DFT results

Compound & Space group & Case & Method & Remark & Energy of substitution [eV] \\
\hline
ordered In0.5Ga0.5P0.5Sb0.5 & #156 & S dopant on a P site (S_P), 1 out of 9 & HSE06 & doubtful & 0.38 \\
Bi3InSe6 & #36 & Ga dopant on an In site (Ga_In), 1 out of 4 & PBEsol & - & -0.20 \\
Cl2INa & #166 & Te dopant on an I site (Te_I), 1 out of 7 & HSE06 & - & 0.85 \\
As2CuGa3Se2 & #115 & Ge dopant on an As site (Ge_As), 1 out of 8 & AM05 & doubtful: it includes the strain energy of another functional's geometry & 0.83 \\
O7Si2SrV & #63 & P dopant on an O site (P_O) (site 4 of 4), 1 out of 28 & r2SCAN & - & 6.77 \\
CCrGaTa & #164 & Si dopant on a C site (Si_C) (next to 6 Cr), 1 out of 8 & HSE06 & doubtful: the cell isn't fully relaxed & -4.46 \\
B2 InRh & - & Hf dopant on a Rh site (Hf_Rh), 1 out of 16 & HSE06 & - & 2.03 \\
strontium orthogermanate & #14 & Ru dopant on a Ge site (Ru_Ge), 1 out of 4 & HSE06 & - & 3.97 \\